Computed values

a (310)-oriented LaAl₂As₃ surface (Cmc2₁) was studied in r2SCAN (remark: perhaps lowered by a distortion), where its surface energy equals 0.57 J/m2.
a (010)-oriented Cs₄Bi₂O₅ surface (Cmcm) was studied in r2SCAN+rVV10, where its surface energy equals 0.23 J/m2.
Within r2SCAN, a (001)-oriented Zr₂OsPd₂Tl₂ surface (I4/mmm) is found to have a surface energy of 0.40 J/m2.
a (102)-oriented Pt₁₄AlGe surface (P4/mmm) was studied in r2SCAN, where its surface energy equals 1.69 J/m2.
Within r2SCAN, the (3-2-11) surface of Ba2Au12Ge7 (P-3) is found to have a surface energy of 0.61 J/m2.
a (110)-oriented SrThSbS surface (P4/nmm) was studied in r2SCAN+rVV10, where its surface energy equals 0.69 J/m2.
a (112̄0)-oriented hexagonal lanthanum(III) bromide surface (P6₃/m) was studied in r2SCAN+rVV10, where its surface energy equals 0.26 J/m2.
Within r2SCAN, a (213)-oriented KZr₂N₃ surface (I4/mmm) is found to have a surface energy of 1.47 J/m2.
Within r2SCAN, a (100)-oriented Be₂GeSi₅As₄ surface (Cm) is found to have a surface energy of 0.51 J/m2.
Within r2SCAN, a (001)-oriented Sr₂PtO₄ surface (I4₁/acd) is found to have a surface energy of 0.66 J/m2.
Within r2SCAN, a (110)-oriented Cu₂RuSiSe₄ surface (I4̄2m) is found to have a surface energy of 0.16 J/m2.
The (100) surface of Y2NiRhBi2 (P-4m2) (no spin) was studied in r2SCAN, where its surface energy equals 1.12 J/m2.
Within r2SCAN, a (101̄2)-oriented Cu₅Be₁₀Co₃Ga₂O₁₀ surface (P3m1) (remark: perhaps lowered by a distortion) is found to have a surface energy of 1.72 J/m2.
A (001)-oriented surface of titania (TiO₂) (Pbca) was studied in r2SCAN, where its surface energy equals 1.16 J/m2. In the lab, TiO2 (rutile, P42/mnm) shows a mean surface energy of 2.2 J/m² (anhydrous surface).
Within r2SCAN, a (110)-oriented half-Heusler TiCoSn surface is found to have a surface energy of 1.67 J/m2.
a (112̄0)-oriented BaSr₃Te₂Se₂ surface (R3̄m) was studied in r2SCAN, where its surface energy equals 0.51 J/m2.